Computed values

| formula | symmetry | case | functional | remark | result |
|---|---|---|---|---|---|
| Nb2TiSiC4 | P3m1, #156 | substitutional vanadium on the Nb site (site 2 of 2), 1 in every 8 substituted | HSE06 hybrid DFT | - | density of states within about 0.4 eV of the Fermi level 0.245 states/eV per atom |
| Ta2NbSb | P4_2/mmc, #131 | substitutional Ti on the Nb site (TiNb), 1 in every 8 substituted | OFR2 | - | density of states within about 0.4 eV of the Fermi level 0.673 states/eV per atom |
| MgTaPd6 | P4/mmm, #123 | - | rev-vdW-DF2 | - | density of states within about 0.4 eV of the Fermi level 0.537 states/eV per atom |
| IrCuAl2 | Cmme, #67 | neutral Ir monovacancy (VIr), 32-atom supercell | GGA-PBEsol | - | density of states within about 0.4 eV of the Fermi level 0.198 states/eV per atom |
| Pt8Zn3 | C2/m, #12 | - | GGA-PBEsol | - | density of states within about 0.4 eV of the Fermi level 0.798 states/eV per atom |
| Y2CoIn8 | Cmmm, #65 | - | mTASK | - | density of states within about 0.4 eV of the Fermi level 0.358 states/eV per atom |
| Nb3Ru4Cu | I4/mmm, #139 | - | GAM | - | density of states within about 0.4 eV of the Fermi level 0.446 states/eV per atom |
| Mn4Fe2Pd2Co3Ni | I4mm, #107 | - | GGA-PBEsol | - | density of states within about 0.4 eV of the Fermi level 0.852 states/eV per atom; spin polarisation near the Fermi level 0.26 %; largest spin moment on one atom 3.512 μB; energy of mixing from Mn2FePdNi2 and Mn2FePdCo2 in the P4mm structure -3.381 meV/atom |
| In3Au6BiSb2 | Cm, #8 | - | r2SCAN meta-GGA | - | density of states within about 0.4 eV of the Fermi level 0.343 states/eV per atom; energy of mixing from InAu2Sb and InAu2Bi in the R3m structure 2.103 meV/atom |
| BaPt2P2 | I4/mmm | neutral Ba vacancy, 25-atom cell | DFT-LDA | - | density of states within about 0.4 eV of the Fermi level 0.362 states/eV per atom |
| Au5SiSb | P4/mmm | Ga substituting for Au (12-fold site), 1 in 20 | N12 | - | density of states within about 0.4 eV of the Fermi level 0.305 states/eV per atom |
| RhPtAg | P4/nmm | - | GGA-PBEsol | - | density of states within about 0.4 eV of the Fermi level 0.947 states/eV per atom; shear modulus (Hill average) 86.44 GPa; Young's modulus (Hill average) 228.3 GPa; elastic constant C11 383.5 GPa; elastic constant C12 113.8 GPa; elastic constant C13 161.2 GPa |
| HfNb2C3 | P-3m1, #164 | substitutional Mo on the Nb site (MoNb), 1 in every 8 substituted | r²SCAN+SOC | - | density of states within about 0.4 eV of the Fermi level 0.279 states/eV per atom |
| Tl2InTiCl6 | R-3 | - | DFT-LDA | - | density of states within about 0.4 eV of the Fermi level 0.432 states/eV per atom; spin polarisation near the Fermi level 85.36 %; largest spin moment on one atom 0.823 μB |
| CaY2Al9 | R-3m, #166 | substitutional Sr on the Y site (SrY), 1 in every 8 substituted | HSE06 hybrid DFT | - | density of states within about 0.4 eV of the Fermi level 0.372 states/eV per atom |
| Ti4CoCu3 | I4mm, #107 | neutral Ti monovacancy (VTi) (site 2 of 3), 32-atom supercell | r²SCAN+rVV10 | - | density of states within about 0.4 eV of the Fermi level 0.866 states/eV per atom |
| MoAl5 | R-3c, #167 | - | HSEsol | - | density of states within about 0.4 eV of the Fermi level 0.225 states/eV per atom |
| PdCr2Te4 | I41/amd | - | HSE06 hybrid DFT | - | density of states within about 0.4 eV of the Fermi level 0.438 states/eV per atom; spin polarisation near the Fermi level -22.85 %; largest spin moment on one atom 3.409 μB |
| A15 Mo3Sn | Pm-3n, #223 | substitutional Ga on the Mo site (GaMo), 1 in every 24 substituted | HSE06 hybrid DFT | - | density of states within about 0.4 eV of the Fermi level 0.450 states/eV per atom |
| MgCu5Ga2 | P4/mmm, #123 | - | DFT-LDA | - | density of states within about 0.4 eV of the Fermi level 0.248 states/eV per atom |
| ZrTi5C6 | P4/mmm, #123 | neutral C monovacancy (VC) (site 3 of 4), 48-atom supercell | HISS | - | density of states within about 0.4 eV of the Fermi level 0.116 states/eV per atom |
| Ti2Ta4Nb | P-1 | - | r2SCAN meta-GGA | - | density of states within about 0.4 eV of the Fermi level 1.316 states/eV per atom |
| Pd3In | Fmmm, #69 | - | DFT-LDA | - | density of states within about 0.4 eV of the Fermi level 0.601 states/eV per atom |
| GaAlNP | P-4m2, #115 | substitutional Pb on the Al site (PbAl), 1 in every 8 substituted | r2SCAN meta-GGA | - | density of states within about 0.4 eV of the Fermi level 0.063 states/eV per atom |
| Y5Si3 | P6_3/mcm, #193 | - | DFT-LDA | - | density of states within about 0.4 eV of the Fermi level 0.694 states/eV per atom |
| IrPt3Ge4 | Pm, #6 | neutral Ir on the Pt site (IrPt) (site 2 of 3), 32-atom supercell | GGA-PBEsol | - | density of states within about 0.4 eV of the Fermi level 0.258 states/eV per atom |
| Ni2Cu7 | P-62m, #189 | substitutional Pd on the Cu site (PdCu) (13-fold site), 7.14% Pd doping | r²SCAN+rVV10 | - | density of states within about 0.4 eV of the Fermi level 0.649 states/eV per atom |
| Ti6Sn2O | Fm-3m, #225 | neutral Sn monovacancy (VSn), 36-atom supercell | r²SCAN+D3(BJ)-ATM | - | density of states within about 0.4 eV of the Fermi level 0.932 states/eV per atom |
| La6AlBi | P4/mmm, #123 | substitutional Ga on the Al site (GaAl), 1 in every 4 substituted | optPBE-vdW | - | density of states within about 0.4 eV of the Fermi level 1.297 states/eV per atom |
| W3AlO8 | P-1, #2 | substitutional S on the O site (SO) (site 2 of 8), 1 in every 32 substituted | HSE06 hybrid DFT | doubtful: the cell isn't fully relaxed | density of states within about 0.4 eV of the Fermi level 0.174 states/eV per atom |
| Ti4ZnN3 | P6_3/mmc, #194 | substitutional Bi on the Ti site (BiTi) (6-fold site), 12.5% Bi doping | GGA-PBEsol | - | density of states within about 0.4 eV of the Fermi level 0.450 states/eV per atom |
| TaVMoRu | P4mm, #99 | - | rev-vdW-DF2 | - | density of states within about 0.4 eV of the Fermi level 0.620 states/eV per atom |